DFT results

r²SCAN+rVV10 predicts that the 121Sb Mössbauer spectrum of C12H12I3N2Sb in P-1, No. 2 has a chemical isomer shift of antimony with respect to InSb of -8.56 mm/s, a Sb quadrupole coupling constant of -7.98 mm/s, an EFG Vzz (Sb) of 18.2 ×10²¹ V/m² and a quadrupole asymmetry parameter for antimony of 0.34.

r²SCAN+rVV10 gives the 121Sb Mössbauer spectrum of Sc2Ba2Sb2As in I4/mmm, No. 139 a chemical isomer shift of antimony with respect to InSb of 1.12 mm/s, a Sb quadrupole coupling constant of 1.03 mm/s, an EFG Vzz (Sb) of -2.36 ×10²¹ V/m² and a quadrupole asymmetry parameter for antimony of 0.00.